{"compound": "the gas-phase dissociative ionization e⁻ + IrO2Br2 → IrOBr2 + O⁺ + 2 e⁻", "method": "ωB97M-V//ωB97X-D3(BJ)", "remark": "not checked against measurements", "thermodynamic threshold energy at 0 K [eV]": 16.79}
{"compound": "electron-impact polar dissociation of La(SH) gas to SH⁻ + La⁺", "method": "CCSD(T)//ωB97X-D3(BJ)", "remark": "not checked against measurements; an atom's spin-orbit lowering may be too small", "thermodynamic threshold energy at 0 K [eV]": 7.16}
{"compound": "reaction PbH4(g) + e⁻ → PbH3⁺(g) + H⁻(g) + e⁻", "method": "B2GP-PLYP-D3(BJ)//ωB97X-D3(BJ)", "remark": "not checked against measurements", "thermodynamic threshold energy at 0 K [eV]": 9.66}
{"compound": "gas-phase dissociative electron attachment e⁻ + GaCl2(SMe) → GaCl(SMe)⁻ + Cl", "method": "B2GP-PLYP-D3(BJ)//ωB97X-D3(BJ)", "remark": "not checked against measurements", "thermodynamic threshold energy at 0 K [eV]": 1.67}
{"compound": "the gas-phase dissociative ionization e⁻ + Ta(allyl)Cl4 → TaCl4⁺ + allyl + 2 e⁻", "method": "B2GP-PLYP-D3(BJ)//ωB97X-D3(BJ)", "remark": "not checked against measurements", "thermodynamic threshold energy at 0 K [eV]": 9.10}
{"compound": "gas-phase ion-pair formation e⁻ + AlMe(SiMe3) → AlMe⁺ + SiMe3⁻ + e⁻", "method": "ωB97M-V//ωB97X-D3(BJ)", "remark": "not checked against measurements", "thermodynamic threshold energy at 0 K [eV]": 8.10}
{"compound": "the gas-phase dissociative ionization e⁻ + InMe(tBu) → InMe⁺ + tBu + 2 e⁻", "method": "ωB97M-V//ωB97X-D3(BJ)", "remark": "not checked against measurements", "thermodynamic threshold energy at 0 K [eV]": 8.05}
{"compound": "the gas-phase dissociative ionization e⁻ + Co(SiH3) → Co + SiH3⁺ + 2 e⁻", "method": "B2GP-PLYP-D3(BJ)//ωB97X-D3(BJ)", "remark": "not checked against measurements", "thermodynamic threshold energy at 0 K [eV]": 10.52}
{"compound": "the gas-phase dissociative ionization e⁻ + SiF2(OEt) → SiF2 + OEt⁺ (rearranged) + 2 e⁻", "method": "PBE0-D3(BJ)//ωB97X-D3(BJ)", "remark": "not checked against measurements", "thermodynamic threshold energy at 0 K [eV]": 9.23}
{"compound": "gas-phase electron-impact dissociative ionization WO2(NH2) + e⁻ → O⁺ + WO(NH2) + 2e⁻", "method": "ωB97M-V//ωB97X-D3(BJ)", "remark": "not checked against measurements", "thermodynamic threshold energy at 0 K [eV]": 21.18}
{"compound": "electron-attachment-induced cleavage of vapor-phase PH2(CF3) into neutral PH(CF3) and the atomic hydrogen anion", "method": "r2SCAN-D4//ωB97X-D3(BJ)", "remark": "not checked against measurements", "thermodynamic threshold energy at 0 K [eV]": 2.68}
{"compound": "gas-phase dissociative electron attachment e⁻ + CH2C≡CH → C2H⁻ + CH2", "system": "parent molecule: propargyl radical", "method": "r2SCAN-D4//ωB97X-D3(BJ)", "remark": "not checked against measurements", "thermodynamic threshold energy at 0 K [eV]": 3.39}
{"compound": "gas-phase dissociative ionization e⁻ + SiCl(NHMe) → Si(NHMe) + Cl⁺ + 2 e⁻", "method": "ωB97M-V//ωB97X-D3(BJ)", "remark": "not checked against measurements", "thermodynamic threshold energy at 0 K [eV]": 17.60}
{"compound": "dissociative electron attachment to gas-phase SiFClBrI yielding SiFClI⁻ + Br", "method": "B2GP-PLYP-D3(BJ)//ωB97X-D3(BJ)", "remark": "not checked against measurements", "thermodynamic threshold energy at 0 K [eV]": 0.95}
{"compound": "gas-phase electron-impact dissociative ionization Co(O)H + e⁻ → H⁺ + CoO + 2e⁻", "method": "PBE0-D3(BJ)//ωB97X-D3(BJ)", "remark": "not checked against measurements", "thermodynamic threshold energy at 0 K [eV]": 16.10}
{"compound": "the gas-phase ion-pair formation e⁻ + AlMe2(CF3) → AlMe(CF3)⁺ (rearranged) + CH3⁻ + e⁻", "method": "B2GP-PLYP-D3(BJ)//ωB97X-D3(BJ)", "remark": "not checked against measurements", "thermodynamic threshold energy at 0 K [eV]": 9.30}
{"compound": "process e⁻ + Ni(CO)2(PH3) → Ni(CO)2⁻ + PH3 (DEA, gas phase)", "method": "r2SCAN-D4//ωB97X-D3(BJ)", "remark": "not checked against measurements; the double hybrid and the other functionals disagree", "thermodynamic threshold energy at 0 K [eV]": 0.55}
{"compound": "gas-phase electron-impact dissociative ionization BHBr + e⁻ → H⁺ + BBr + 2e⁻", "method": "B2GP-PLYP-D3(BJ)//ωB97X-D3(BJ)", "remark": "not checked against measurements", "thermodynamic threshold energy at 0 K [eV]": 16.42}
{"compound": "H atom elimination upon electron attachment to isolated NHBr2 yielding NBr2⁻ as fragments held weakly together", "method": "PBE0-D3(BJ)//ωB97X-D3(BJ)", "remark": "not checked against measurements", "thermodynamic threshold energy at 0 K [eV]": 1.05}
{"compound": "gas-phase dissociative electron attachment e⁻ + AsH2(iPr) → AsH2 + iPr⁻", "method": "r2SCAN-D4//ωB97X-D3(BJ)", "remark": "not checked against measurements", "thermodynamic threshold energy at 0 K [eV]": 2.62}
{"compound": "the gas-phase dissociative electron attachment e⁻ + TaMeCl4 → TaCl4 + CH3⁻", "method": "ωB97M-V//ωB97X-D3(BJ)", "remark": "not checked against measurements", "thermodynamic threshold energy at 0 K [eV]": 2.23}
{"compound": "gas-phase dissociative electron attachment e⁻ + GeH2(iPr) → GeH2⁻ + iPr", "method": "CCSD(T)//ωB97X-D3(BJ)", "remark": "not checked against measurements", "thermodynamic threshold energy at 0 K [eV]": 0.84}
{"compound": "gas-phase dissociative ionization e⁻ + HfH(NMe2) → HfH + NMe2⁺ + 2 e⁻", "method": "B2GP-PLYP-D3(BJ)//ωB97X-D3(BJ)", "remark": "not checked against measurements; the spin-orbit correction may lower a closed shell slightly too much; a ground state's spin is unsure; the ion is taken intact, though it has a lower isomer", "thermodynamic threshold energy at 0 K [eV]": 13.04}
{"compound": "the gas-phase dissociative electron attachment e⁻ + ZrEtCl → ZrEt + Cl⁻", "method": "PBE0-D3(BJ)//ωB97X-D3(BJ)", "remark": "not checked against measurements; a ground state's spin is unsure", "thermodynamic threshold energy at 0 K [eV]": 1.91}